{"compound": "MgAl2ZrO6", "space_group": "#164", "method": "LDA", "calculated band gap [eV]": 1.70}
{"compound": "V2CP2", "space_group": "#12", "method": "PBEsol+DMFT", "calculated band gap [eV]": 0.00}
{"compound": "NbPtCu4", "space_group": "F-43m", "system": "-1.6% biaxial strain in the (110) plane", "method": "HSE06", "calculated band gap [eV]": 0.00}
{"compound": "Zn6SSe2Te3", "space_group": "#6", "method": "PBEsol0", "calculated band gap [eV]": 2.48}